First-principles data

r²SCAN predicts that HfZr2VN4 (space group P-6m2) has a calculated E_gap of 0.00 eV.